First-principles data

compound; space group; case; method; remark; result
pseudomorphic Ag on W(110); -; -; PBEsol; the same calculation in r2SCAN+rVV10 missed its lab check on wetting; "film growth energy per atom for ML 1 with unstrained bulk metal as the reference (negative sign = wetting) -0.38 eV; formation energy per atom of monolayer 2 relative to the unstrained bulk metal -0.03 eV; formation energy per atom of monolayer 3 relative to the unstrained bulk metal 0.03 eV; change in surface energy on adding the first monolayer, relative to the bulk metal -0.86 J/m2; E_b(1 ML) = (E_slab + N E_atom − E_ML/slab)/N 3.47 eV; energy of the substrate-capped first monolayer relative to the uncapped overlayer, per film atom 1.81 eV"
(Li, P)-codoped w-GaN with Li on 4.17% and P on 4.17% of cation sites; -; no applied stress, one SQS realization with cell contents Ga₄₄Li₂P₂N₄₈; r²SCAN+rVV10; -; "effective coordination number of N 3.8; mean bond length around N 1.917 Å"
atomic aluminum adsorbed on rhodium (111); -; -; rev-vdW-DF2; -; "net charge of the adsorbed species by Bader analysis 1.19 e; work-function difference between the surface with and without the adsorbate, one adsorbate per 1.01 nm² -0.42 eV; highest harmonic vibrational frequency of the adsorbate 300 1/cm"
zinc-blende AlAs; F4̄3m; Fe dopant on an Al site, charge state 0, 5 unpaired spins, defect concentration 1e20 cm⁻³; r²SCAN + T-matrix and Boltzmann transport; "this method missed its lab check; leaves out scattering by the defect's spin or reorientation"; "k_L (T = 200 K) 77.7 W/(m·K); k_L (T = 400 K) 42.5 W/(m·K); k_L (T = 600 K) 29.1 W/(m·K)"
gas-phase dissociative electron attachment e⁻ + TiCp2Me2 → TiCpMe2⁻ + Cp; -; -; PBE0-D3(BJ)//ωB97X-D3(BJ); not checked against measurements; thermochemical reaction threshold ΔE(0 K) 2.49 eV
the gas-phase reaction [ZnMe(OtBu)]2 → 2 ZnMe(OtBu); -; -; a collision-limit estimate on PBE0-D3(BJ); not checked against measurements; "upper limit of log10 k∞ (k∞ in s⁻¹) at 200 °C 2.6; upper limit of log10 k∞ (k∞ in s⁻¹) at 300 °C 5.6; upper limit of log10 k∞ (k∞ in s⁻¹) at 400 °C 7.7"
a-SiO₂ (4.1 OH/nm²); -; "Cl atom (in a molecule with no bond to the surface; bonded to Hf) of intact adsorbed HfCp2Cl2, at a coverage of 0.69/nm²"; HSE06 ΔSCF on r²SCAN+rVV10 geometries; "not checked against measurements; one small patch, and a learned potential made the glass; the surface is metastable, as it has a lower form"; core-level Cl 2p3/2 binding-energy shift (relative to Cl bonded to Hf in gaseous HfCp2Cl2) -0.15 eV
bare W(110); -; "reaction [S]* + HfCp(NMe2)3 → NMe2* + [S]Hf(C5H5)(NMe2)2* (HfCp(NMe2)3 = (cyclopentadienyl)tris(dimethylamido)hafnium) at a full inhibitor layer of benzenethiol (bound by PhSH → C6H5* + S* + ½ H2; 2.0 per nm²), 1.48 nm² cell"; rev-vdW-DF2//r²SCAN+rVV10; not checked against measurements; "final-state energy with products adsorbed, relative to reactants at infinite separation -0.08 eV; reaction energy to the fully separated products, referenced to the separated reactants 3.14 eV"
monoclinic HfO₂; P2₁/c; S–H defect pair (S_O–Hᵢ), q = +3, 3-coordinate O site, point group C1; RPBE at r²SCAN's lattice; -; "H-O bond distance at the defect site 0.983 Å; H···A distance (A = nearest acceptor faced by the defect H, here O) 1.915 Å; S-O bond distance at the defect site 1.718 Å"
dissociative electron ionisation of isolated MoBr₂(CO) (products: MoBr₂, CO⁺, 2 e⁻); -; -; B2GP-PLYP-D3(BJ)//ωB97X-D3(BJ); not checked against measurements; thermochemical reaction threshold ΔE(0 K) 15.15 eV
the reactant complex of the gas-phase protolysis AlCl3 + N2H4 → Al(NH2NH)Cl2 + HCl; -; singlet; ωB97X-D3(BJ); -; "interatomic distance R(Al-Cl) for the bond cleaved during the reaction 2.11 Å; Al-Cl MBO (bond broken on reaction) 1.13; interatomic distance R(H-N) for the bond cleaved during the reaction 1.02 Å; H-N MBO (bond broken on reaction) 0.97; Al–N distance (bond formed in the reaction) 1.98 Å; Al-N Mayer bond order (bond formed by the reaction) 0.70"
the gas-phase oxidative addition Rh(Me-amd)(CO)2 + SiH4 → RhH(Me-amd)(SiH3)(CO)2; -; Me-amd: N,N'-dimethylacetamidinate; PW6B95-D3(BJ)//ωB97X-D3(BJ); the same calculation in ωB97M-V missed its lab check on activation energies; activation enthalpy ΔH‡ at 298 K for the singlet pathway from isolated reactants 47.9 kJ mol⁻¹
bare TiN(100); -; "reaction Ru(dmbd)(CO)3 → Ru(CO)3* + dmbd* (Ru(dmbd)(CO)3 = tricarbonyl(2,3-dimethylbutadiene)ruthenium) at a full inhibitor layer of butanethiol (bound by BuSH → C4H9S* + ½ H2; 5.6 per nm²), less one molecule per cell,, 1.78 nm² cell"; rev-vdW-DF2//r²SCAN+rVV10; "not checked against measurements; from a constrained structure, not a true saddle; the inhibitors move aside, over an unknown barrier; the reference layer relaxed to a lower form"; "transition-state energy relative to the separated reactants 4.69 eV; TS energy on the inhibited surface relative to that on the uninhibited surface, each at its best site 5.18 eV"
diamond (C); -; substitutional Ir, charge-state-specific ground-state geometry; HSE06; -; "change in defect formation energy at -1.5% volumetric strain under hydrostatic deformation, charge state 0 611 meV; change in defect formation energy at +1.5% volumetric strain under hydrostatic deformation, charge state 0 -594 meV; ΔE_f at -2% biaxial strain in the (001) plane, lowest-energy defect orientation, q = 0 1400 meV; ΔE_f at +2% biaxial strain in the (001) plane, lowest-energy defect orientation, q = 0 -1459 meV; formation energy at -1% strain under [110] uniaxial stress relative to the unstrained crystal, charge state 0, energetically most favourable orientation 315 meV; formation energy at +1% strain under [110] uniaxial stress relative to the unstrained crystal, charge state 0, energetically most favourable orientation -407 meV"
FNO adsorbed on hydroxylated α-Al2O3(0001), with 15.3 bridging OH per nm²; -; coverage 0.73 per nm², intact; r²SCAN+rVV10; -; "closest H···F hydrogen-bonding contact, surface O-H as donor 1.80 Å; maximum change in F–N bond length upon adsorption 0.203 Å; maximum change in N–O bond length upon adsorption -0.013 Å"
gas-phase dissociation AlMe3(NHMe2) → AlMe3 + HNMe2; -; -; CCSD(T)//ωB97X-D3(BJ); not checked against measurements; BDE(0 K) 1.23 eV
elementary step Al(N(CH₃)₂)Cl* → N(CH₃)₂* + AlCl* on Al₃Ti(110) (Al termination); -; -; harmonic transition-state theory on optB88-vdW//rev-vdW-DF2; the same calculation in rev-vdW-DF2 missed its lab check on barriers; "log10(k_f/s⁻¹) at 200 °C 3.3; log10(k_f/s⁻¹) at 300 °C 5.1; log10(k_f/s⁻¹) at 400 °C 6.3; base-10 logarithm of the per-site reverse rate constant in s⁻¹ at 300 °C and unit coverages 8.6"
gas-phase reaction HfCpCl3 + Si(OH)3(Si(OH)3) → Hf(Si(OH)3)CpCl2 + SiCl(OH)3; -; "second reactant: a molecular model of an oxygen vacancy, which is an Si-Si bond; surface modeled: silica"; ωB97X-D3(BJ); -; "ΔS_rxn at 298 K and 1 bar 1.7 J/(mol K); ΔZPE of reaction -2.1 kJ mol⁻¹"
InAs (F-43m) with Se on 3.7% of the As sites (6.6×10²⁰ cm⁻³); -; periodic array of neutral dopants, at the undoped r2SCAN+rVV10 lattice, no spin-orbit coupling; r²SCAN; not checked against measurements; "dopant-induced VB edge shift (host-core reference) -0.068 eV; unfolded spectral weight of the valence band maximum 97 %; proportion of the VBM wavefunction residing on Se 1.4 %; shift of the conduction band minimum on doping, referenced to the host atomic cores -0.089 eV; spectral weight P_Km(k) of the conduction band edge state 99 %; Se-projected weight of the conduction-band edge 1.6 %"
amorphous InZnO_x (In/Zn = 1/5); -; "In atom (neighbours O at 2.06, 2.15, 2.17, 2.19 and 2.29 Å; nearest metal Zn at 3.02 Å; 5.62 Å from the defect) at an O vacancy (charge +1; the missing O was bonded to 1 In and 3 Zn; nearest metals Zn at 1.7 Å, Zn at 2.3 Å, Zn at 2.4 Å, In at 2.6 Å and Zn at 3.3 Å)"; LAK on r²SCAN geometries; "not checked against measurements; a learned potential made the glass; the isotropic part lacks core polarization; this form is never the stable one in HSE06"; "isotropic hyperfine interaction with the indium-115 nucleus 80.0 MHz; smallest-magnitude eigenvalue of the In-115 hyperfine matrix 77.0 MHz; ¹¹⁵In hyperfine coupling tensor principal component (intermediate in magnitude) 77.0 MHz; ¹¹⁵In A-tensor principal value (largest by absolute value) 86.0 MHz"
gaseous CaMe; -; name: methylcalcium; binary-encounter-Bethe (BEB) theory on Hartree-Fock orbitals with an ωB97M-V threshold; not checked against measurements; "electron-impact TICS at 50 eV 8.92 Å²; electron-impact TICS at 70 eV 8.40 Å²; electron-impact TICS at 100 eV 7.46 Å²; electron-impact TICS at 200 eV 5.25 Å²; electron-impact TICS at 500 eV 2.83 Å²; electron-impact TICS at 1000 eV 1.66 Å²"
gas-phase dissociative attachment (e + CHF₂CF₂CH₂F → F + CHF₂CF₂CH₂⁻, anion made up of weakly associated fragments); -; parent molecule: 1,1,2,2,3-pentafluoropropane; ωB97M-V//ωB97X-D3(BJ); not checked against measurements; thermochemical reaction threshold ΔE(0 K) 2.61 eV
one Ta atom on free-standing pristine monolayer InSe; -; -; r²SCAN+rVV10; "this method missed its lab check; the atom pulls one of the sheet's from its place; a lower state that displaces an atom of the sheet isn't counted"; "E_ads at the most favorable site, referenced to the isolated atom, positive for binding 4.52 eV; ΔE at the most stable site vs. bulk Ta 3.78 eV"
unpassivated silicon (100) in the p(2×2) tilted-dimer structure; -; C atom (bonded to 3 F and C) of intact adsorbed CF3COOH, at a coverage of 0.85/nm²; HSE06 ΔSCF on r²SCAN+rVV10 geometries; "not checked against measurements; at best metastable, as a reacted form is lower; less sure, as electrons probably drifted into a level that the hole pulls down"; C 1s XPS chemical shift referenced to the C atom bonded to C and 3 F in the free CF₃COOH molecule -2.42 eV